First-principles data

wurtzite AlN, arsenic substitutional on aluminum, charge -1, 1 unpaired electron by PBEsol (remark: from a small supercell, whose images affect the defect strongly) -> As-N bond length (2 nearest N atoms) 1.97 Å, longitudinal force constant Φ$_L$(As–N) for the 2 N atoms nearest to As 8.0 eV/Å², separation between arsenic and its 3rd closest neighbouring nitrogen atom 2.45 Å, As–N bond-stretching force constant k (3rd closest N atom) 2.3 eV/Å², d(As–N) for the 4th nearest N atom 2.51 Å, bond-stretching force constant k between As and its 4th closest N atom 0.8 eV/Å²